First-principles data

formula	symmetry	system	method	calculated direct band gap [eV]	experiment
In2S3	R-3m	+2% uniaxial strain along [1-100]	PBE+D3(BJ)	0.977	unstrained In2S3 (β, I41/amd): smallest direct gap 2.03 eV (300 K, optical)
RbAsF6	R-3	-2.4% uniaxial strain along [0001]	GW (G0W0 from PBE)	10.26	-
zinc-blende AlAs	-	(001) in-plane biaxial strain of +1.5%, no out-of-plane cell relaxation	GW (G0W0 from LDA)	1.979	unstrained AlAs (zincblende, F-43m): smallest direct gap 3.02 eV (300 K)
tetragonal ZrSi3O8	P-4m2, No. 115	fixed GeSi3O8 cell	PBE0@PBE	7.338	-
hexagonal K5NaS3	P-62m, No. 189	-	B3LYP	2.720	-
trigonal Zn3S2Te	P3m1, No. 156	-	DFT (PBE)	0.242	-
Sn2GeSiO8	C2	-	revTPSS	2.904	-
paraelectric LiNbO3	-	at 1.5 GPa	DFT-LDA	2.630	LiNbO3 (R3c) at ambient pressure: smallest direct gap 3.8 eV (single crystal, optical absorption)
orthorhombic YGaAlN3	Imm2, No. 44	-	DFT-LDA	1.496	-
trigonal NaInBr4	P3m1, No. 156	under uniaxial strain of -0.5% in the [11-20] direction	HSE06 hybrid DFT	0.469	-
akimotoite (MgSiO3)	R-3, No. 148	-	HSE06+D3(BJ)	8.123	MgSiO3 (enstatite, Pbca): band gap 8.8 eV (300 K, normal-incidence specular reflectance)
rhombohedral MoSeTe	R3m, No. 160	+4.5% shear, axes [1-100] and [11-20]	vdW-DF2	0.943	-
monoclinic MgZnS10	C2/m, No. 12	-	PBE0@PBE	2.687	-
tetragonal SrCaZrTiO6	P-42c, No. 112	-	DFT-LDA	2.840	-
trigonal AlBN2	P3m1, No. 156	-	DFT (PBEsol)	1.925	-
CsCl-type RbBr	Pm-3m, No. 221	-	DFT (PBEsol)	4.190	RbBr (rocksalt, Fm-3m): band gap 7.4 eV